Calculated properties

Compound	Symmetry	Case	Method	Specific surface energy [J/m^2]
Ca4Mg3H14	P-62m	(21-31) surface	r2SCAN meta-GGA	0.70
perovskite sodium uranate(V)	-	(100) surface plane	r2SCAN meta-GGA	1.09